We ran rev-vdW-DF2 on HfCpCl adsorbed on Si-terminated HfSi(210) (axes b < c < a) and found that its shortest bond from adsorbate Hf to surface Si is 2.58 Å, its shortest bond from adsorbate Hf to surface Hf is 3.17 Å, its shortest bond from adsorbate C to surface Hf is 2.80 Å, its shortest bond from adsorbate Cl to surface Hf is 2.61 Å, its longest Hf-C bond length within the adsorbate is 2.50 Å and its longest C-C bond length within the adsorbate is 1.43 Å.